With HSE06-D3(BJ)//r2SCAN+rVV10 with a ωB97M-V cluster correction, we obtain for the etch step (*NH)2(*O)SiF + HF(g) + NH3(g) → (*NH)2SiF2 + *OH + NH3(g) (HF breaking the Si-O back bond, with NH3 as the proton's relay; NH in place of two of the site's O neighbours) on α-cristobalite SiO2(101) surface with 4.9 single silanols/nm² (1.63 nm² cell) (remark: not checked against measurements) a ΔE (separated reactants → separated products) of 0.06 eV.

With ωB97M-V//r2SCAN+rVV10, we obtain for the ligand transfer F* + AlCl2(CH3) → Cl* + AlFCl(CH3), which hands Cl to a top Al atom (originally bonded to 3 O and 3 F) on fluorinated α-Al2O3(0001), θ(F) = 15.3 nm⁻² (1.37 nm² cell) (remark: r2SCAN+rVV10 missed its lab check on barriers; a surface atom is also pulled from its site) an intrinsic barrier from the adsorbed state of 1.40 eV, a transition-state energy relative to the separated reactants of 0.98 eV and an energy barrier of the back reaction from the adsorbed products of 0.27 eV.